Computed values

| formula | space group | case | functional | remark | result |
|---|---|---|---|---|---|
| YAuZn2Ge | I4mm | - | r²SCAN | - | DOS near EF (about ±0.2 eV) 0.266 states/eV per atom; Voigt–Reuss–Hill shear modulus 46.73 GPa; VRH Young's modulus 121.1 GPa; C11 159.3 GPa; C12 60.63 GPa; C13 70.24 GPa |
| PdNiPtSi2 | Pmc21 | +2.4% biaxial strain in the (100) plane, other dimensions held | rev-vdW-DF2 | - | DOS near EF (about ±0.2 eV) 0.180 states/eV per atom |
| In4NPBi2 | P3m1 | external pressure of 8 GPa | TM | doubtful | DOS near EF (about ±0.2 eV) 0.371 states/eV per atom |
| Ag2Te2S | C2/m | -1.5% axial strain in the [010] direction | PBEsol | - | DOS near EF (about ±0.2 eV) 0.419 states/eV per atom; E_strained − E_unstrained 0.212 meV/atom; longitudinal stress in uniaxial tension (+) or compression (−) -0.240 GPa |
| Au3GaTe4 | I-42m | - | r²SCAN | - | DOS near EF (about ±0.2 eV) 0.539 states/eV per atom; Voigt–Reuss–Hill shear modulus 11.80 GPa; VRH Young's modulus 33.19 GPa; C11 65.43 GPa; C12 55.93 GPa; C13 53.98 GPa |
| VMnGaC | P-6m2 | - | PBEsol | - | DOS near EF (about ±0.2 eV) 0.776 states/eV per atom; spin polarisation of the electronic states near the Fermi level 11.79 %; largest on-site spin moment 1.161 μB |
| K2RuCl6 | P-3m1 | - | PBEsol+SOC | - | DOS near EF (about ±0.2 eV) 0.554 states/eV per atom; largest on-site spin moment 1.349 μB; maximum absolute m_orb over all atomic sites 0.187 μB |
| Fe4Pd3 | I4/mmm | fixed Fe4Co3 cell | r²SCAN | - | DOS near EF (about ±0.2 eV) 0.745 states/eV per atom; spin polarisation of the electronic states near the Fermi level -65.32 %; largest on-site spin moment 3.071 μB |
| Cr3C2 | Cmcm | - | mTASK | - | DOS near EF (about ±0.2 eV) 0.650 states/eV per atom |
| TaNbWRu3 | P4mm | - | WC | - | DOS near EF (about ±0.2 eV) 0.904 states/eV per atom |
| Ta2WB6 | R-3m | +2% axial strain in the [11-20] direction | PBEsol | - | DOS near EF (about ±0.2 eV) 0.399 states/eV per atom; E_strained − E_unstrained 5.042 meV/atom; longitudinal stress in uniaxial tension (+) or compression (−) 8.827 GPa |
| Ni5GaSe2 | I4/mmm | - | r2SCAN+rVV10 | - | DOS near EF (about ±0.2 eV) 0.508 states/eV per atom |
| Zr2Ti4GeAs2 | Amm2 | +1% biaxial strain in the (001) plane | r²SCAN | doubtful: the average over energy may be far from the value at the Fermi level itself, and can even change the other way | DOS near EF (about ±0.2 eV) 0.411 states/eV per atom |
| Mn4Fe3Ni | Fmmm | - | r²SCAN | - | DOS near EF (about ±0.2 eV) 0.601 states/eV per atom; spin polarisation of the electronic states near the Fermi level 24.91 %; largest on-site spin moment 3.025 μB |
| BaAu3Cu2 | P6/mmm | - | PBEsol | - | DOS near EF (about ±0.2 eV) 0.473 states/eV per atom |
| Mn5Ir4 | I4/mmm | at 12 GPa | LDA | not the ground state | DOS near EF (about ±0.2 eV) 1.211 states/eV per atom; spin polarisation of the electronic states near the Fermi level 1.49 %; largest on-site spin moment 1.083 μB |
| Nb2V3Fe | R-3m | - | LDA | - | DOS near EF (about ±0.2 eV) 0.949 states/eV per atom |
| AgCuCl6 | P312 | - | r²SCAN | - | DOS near EF (about ±0.2 eV) 0.882 states/eV per atom |
| Mg3La4Ag | P4/mmm | - | v2-sregTM | - | DOS near EF (about ±0.2 eV) 1.068 states/eV per atom |
| Ti2Ir3CuSi4 | P-4m2 | fixed Zr2Ir3CuSi4 cell | LAK | - | DOS near EF (about ±0.2 eV) 0.495 states/eV per atom |
| CuGaF4 | P-43m | external pressure of 4 GPa | AM05 | - | DOS near EF (about ±0.2 eV) 1.250 states/eV per atom |
| Co2Ga2Se5 | P-3m1 | - | r2SCAN+rVV10 | doubtful | DOS near EF (about ±0.2 eV) 0.208 states/eV per atom |
| Cu2SnSTe2 | P3m1 | - | r2SCAN-L | doubtful | DOS near EF (about ±0.2 eV) 0.680 states/eV per atom |
| Fe3C2 | Cmcm | - | rev-vdW-DF2 | - | DOS near EF (about ±0.2 eV) 0.664 states/eV per atom; spin polarisation of the electronic states near the Fermi level -53.11 %; largest on-site spin moment 1.632 μB |
| Hf4Zr2GaBi2 | Amm2 | - | PBEsol | - | DOS near EF (about ±0.2 eV) 0.367 states/eV per atom |
| NbAg3 | Pm-3m | - | r²SCAN | - | DOS near EF (about ±0.2 eV) 2.005 states/eV per atom; ⟨vF⟩ 1.940 10⁵ m/s |
| W4Ir3RhCo2 | C2 | - | r²SCAN | doubtful | DOS near EF (about ±0.2 eV) 0.777 states/eV per atom |
| HfZrCN | P4mm | - | HSE06 | - | DOS near EF (about ±0.2 eV) 0.149 states/eV per atom |
| CsVI6 | F-43m | - | WC | - | DOS near EF (about ±0.2 eV) 1.263 states/eV per atom; spin polarisation of the electronic states near the Fermi level 59.77 %; largest on-site spin moment 1.015 μB |
| CoNi5Si3 | I-4m2 | - | HSE06 | - | DOS near EF (about ±0.2 eV) 0.217 states/eV per atom |
| Hf4Fe3Ir | P4/mmm | - | PBEsol | - | DOS near EF (about ±0.2 eV) 0.596 states/eV per atom; Voigt–Reuss–Hill shear modulus 62.72 GPa; VRH Young's modulus 169.7 GPa; C11 260.6 GPa; C12 154.5 GPa; C13 156.5 GPa |
| TiMo2Si3Ge3 | C2 | +1.2% axial strain in the [010] direction | mBEEF | - | DOS near EF (about ±0.2 eV) 0.358 states/eV per atom |